DFT results

[r2SCAN+rVV10] 4-layer stack of BN in Ab Ca Ab Ba stacking, atomic planes listed from the bottom, A/B/C for anions and a/b/c for cations: a (fixed at the monolayer value) = 2.498 Å
[LDA] 5-layer stack of WS2 in AbA BcB CbC BcB AbA stacking, atomic planes listed from the bottom, A/B/C for anions and a/b/c for cations (remark: not checked against measurements): a (fixed at the monolayer value) = 3.131 Å, potential step (top vacuum minus bottom vacuum) = 0.0 mV, vertical electric polarisation P_2D (upwards taken as positive) = 0.000 pC/m
[LDA] 5-layer stack of WSe2 in AbA BcB CaC AcA BaB stacking, atomic planes listed from the bottom, A/B/C for anions and a/b/c for cations (remark: not checked against measurements): a (fixed at the monolayer value) = 3.252 Å, potential step (top vacuum minus bottom vacuum) = -65.6 mV, vertical electric polarisation P_2D (upwards taken as positive) = -0.581 pC/m
[LDA] 2L MoS2 (R-type, AbA BcB → AbA CaC sliding), biaxially strained by +1%, stacking written from the bottom layer up, anion sites capitalized (remark: not checked against measurements): a (fixed at the monolayer value for the given strain) = 3.152 Å, change in the vacuum-to-vacuum electric potential difference, top minus bottom = 178.3 mV, switchable out-of-plane polarization P_2D (half the absolute change in dipole per area) = 0.789 pC/m, potential energy barrier for sliding one layer over the other = 20.45 meV per unit cell, lateral sliding barrier divided by the in-plane cell area = 2.378 meV/Å², interlayer shear strength = 671 MPa